NbRu₅Si₄(101) (P4/mmm), 8.6 Å film
functional: TM
vacuum work function: 4.30 eV